Compound	Case	Theory	Remark	E_B(O 1s) (E_F = 0, calibrated to one experimental line) [eV]
bare W(110) surface	O atom (bonded to 2 H, and to W of the surface) of intact adsorbed H2O, coverage 0.88 per nm²	PBEsol ΔSCF on r²SCAN+rVV10 geometries	its lab check passed, but had no case like this	533.67